Relaxed structures from a DFT study of Be on Al's site next to interstitial H in AlAs (F-43m)

They can include metastable forms, forms that only their symmetry keeps from distorting, and reference structures, such as a clean host or a free molecule. Many lattices were held, and may come from another functional. Learned potentials proposed many of the starting structures, and made any amorphous part.

A supercell with the defect (107 Al, 108 As, 1 Be and 1 H atoms), relaxed in r2SCAN:
217
Lattice="0 0 17.0359 0 17.0361 0 -17.0361 0 0" pbc="T T T"
Al -5.678 0.007 0.007
Al -14.249 2.819 0.014
Al -8.519 2.839 0.001
Al -11.368 5.669 0.003
Al -5.676 5.676 0.003
Al -0.007 5.679 0.007
Al -14.197 8.515 0.002
Al -8.511 8.511 0.002
Al -2.839 8.519 0.001
Al -11.338 11.338 0.003
Al -5.669 11.368 0.003
Al -14.129 14.128 0.04
Al -8.515 14.197 0.002
Al -2.818 14.25 0.015
Be -0.308 0.309 0.309
As -15.7 1.375 1.373
As -9.941 1.418 1.418
As -4.26 1.425 1.425
As -12.796 4.242 1.413
As -7.1 4.26 1.421
As -1.425 4.26 1.425
As -15.619 7.1 1.421
As -9.942 7.095 1.417
As -4.26 7.1 1.421
As -12.78 9.939 1.42
As -7.095 9.942 1.416
As -1.418 9.941 1.418
As -15.629 12.784 1.428
As -9.939 12.78 1.42
As -4.241 12.796 1.413
As -12.784 15.629 1.428
As -7.1 15.619 1.421
As -1.374 15.7 1.373
Al -14.249 0.016 2.819
Al -8.519 0.001 2.839
Al -17.028 2.835 2.835
Al -11.367 2.837 2.837
Al -5.68 2.84 2.84
Al -14.199 5.674 2.838
Al -8.521 5.678 2.84
Al -2.84 5.68 2.84
Al -11.359 8.516 2.839
Al -5.678 8.521 2.84
Al -0.001 8.519 2.839
Al -14.201 11.359 2.843
Al -8.516 11.359 2.839
Al -2.837 11.367 2.837
Al -11.359 14.201 2.843
Al -5.674 14.199 2.838
Al -0.016 14.25 2.819
Al -2.835 17.028 2.835
As -12.796 1.414 4.242
As -1.415 12.796 4.242
As -7.1 1.421 4.259
As -1.425 1.425 4.259
As -15.617 4.259 4.259
As -9.944 4.257 4.256
As -4.261 4.261 4.26
As -12.778 7.094 4.256
As -7.099 7.099 4.258
As -1.422 7.1 4.26
As -15.618 9.939 4.259
As -9.937 9.937 4.256
As -4.257 9.944 4.256
As -12.779 12.779 4.259
As -7.094 12.778 4.256
As -15.621 15.621 4.266
As -9.938 15.618 4.259
As -4.259 15.617 4.259
Al -11.368 0.003 5.669
Al -5.676 0.002 5.676
Al -0.007 0.007 5.679
Al -14.199 2.838 5.674
Al -8.521 2.84 5.678
Al -2.841 2.84 5.68
Al -11.358 5.677 5.677
Al -5.68 5.679 5.679
Al -0.003 5.676 5.676
Al -14.198 8.515 5.675
Al -8.518 8.518 5.678
Al -2.84 8.521 5.678
Al -11.356 11.356 5.675
Al -5.677 11.358 5.677
Al -0.003 11.368 5.669
Al -14.2 14.199 5.678
Al -8.515 14.197 5.675
Al -2.838 14.199 5.674
As -15.619 1.421 7.099
As -9.942 1.417 7.095
As -4.26 1.422 7.1
As -12.778 4.257 7.094
As -7.099 4.258 7.098
As -1.422 4.26 7.1
As -15.618 7.094 7.094
As -9.936 7.097 7.097
As -4.258 7.099 7.098
As -12.776 9.935 7.093
As -7.097 9.936 7.097
As -1.417 9.942 7.095
As -15.617 12.778 7.097
As -9.935 12.775 7.093
As -4.257 12.778 7.094
As -12.778 15.617 7.097
As -7.095 15.618 7.094
As -1.422 15.619 7.099
Al -14.197 0.002 8.515
Al -8.511 0.002 8.511
Al -2.84 0.001 8.519
Al -11.359 2.839 8.516
Al -5.678 2.84 8.521
Al -0.001 2.839 8.519
Al -14.198 5.676 8.515
Al -8.518 5.678 8.518
Al -2.84 5.678 8.521
Al -11.356 8.515 8.515
Al -5.678 8.517 8.518
Al -0.003 8.511 8.511
Al -14.196 11.353 8.51
Al -8.515 11.356 8.515
Al -2.839 11.359 8.516
Al -11.353 14.196 8.51
Al -5.676 14.197 8.515
Al -0.002 14.197 8.515
As -12.78 1.421 9.939
As -7.095 1.417 9.942
As -1.419 1.418 9.94
As -15.618 4.26 9.938
As -9.937 4.256 9.937
As -4.257 4.257 9.944
As -12.776 7.094 9.934
As -7.097 7.097 9.936
As -1.417 7.095 9.942
As -15.613 9.926 9.925
As -9.934 9.934 9.934
As -4.256 9.937 9.937
As -12.771 12.771 9.928
As -7.094 12.775 9.934
As -1.421 12.779 9.939
As -15.617 15.617 9.934
As -9.926 15.613 9.925
As -4.26 15.618 9.938
Al -11.338 0.003 11.337
Al -0.003 11.337 11.337
Al -14.192 14.191 11.338
Al -5.668 0.003 11.368
Al -14.201 2.843 11.359
Al -8.516 2.839 11.359
Al -2.837 2.837 11.367
Al -11.356 5.675 11.356
Al -5.677 5.677 11.358
Al -0.003 5.669 11.368
Al -14.196 8.51 11.353
Al -8.515 8.515 11.356
Al -2.839 8.516 11.359
Al -11.353 11.353 11.353
Al -5.675 11.356 11.356
Al -8.51 14.196 11.353
Al -2.843 14.201 11.359
Al -17.034 17.034 11.357
As -15.602 12.746 12.745
As -12.746 15.602 12.745
As -15.629 1.429 12.783
As -9.939 1.421 12.779
As -4.241 1.414 12.796
As -1.414 4.241 12.796
As -12.778 4.259 12.778
As -7.094 4.257 12.778
As -15.617 7.097 12.777
As -9.935 7.094 12.775
As -4.257 7.094 12.778
As -12.771 9.928 12.771
As -7.094 9.935 12.775
As -1.421 9.939 12.779
As -9.929 12.771 12.771
As -4.259 12.778 12.778
As -7.097 15.617 12.777
As -1.429 15.629 12.783
Al -14.129 0.039 14.128
Al -0.039 14.128 14.127
Al -8.515 0.002 14.197
Al -2.818 0.015 14.25
Al -11.359 2.843 14.201
Al -5.674 2.837 14.199
Al -0.015 2.818 14.25
Al -14.199 5.678 14.199
Al -8.515 5.675 14.198
Al -2.838 5.673 14.199
Al -11.353 8.51 14.196
Al -5.675 8.515 14.198
Al -0.002 8.515 14.197
Al -14.192 11.338 14.191
Al -8.51 11.353 14.196
Al -2.843 11.359 14.201
Al -11.338 14.192 14.191
Al -5.678 14.199 14.199
As -15.433 15.433 15.433
As -12.784 1.428 15.628
As -7.099 1.421 15.618
As -15.62 4.267 15.619
As -9.938 4.26 15.618
As -4.259 4.259 15.617
As -12.778 7.097 15.617
As -7.095 7.095 15.618
As -1.422 7.1 15.618
As -15.617 9.935 15.616
As -9.926 9.926 15.612
As -4.26 9.938 15.618
As -12.747 12.747 15.601
As -7.097 12.778 15.617
As -1.428 12.784 15.628
As -9.935 15.617 15.616
As -4.267 15.62 15.619
As -1.373 1.374 15.7
H -16.316 16.31 16.316
Al -2.835 2.835 17.029
Al -17.034 11.358 17.034
Al -11.358 17.034 17.034
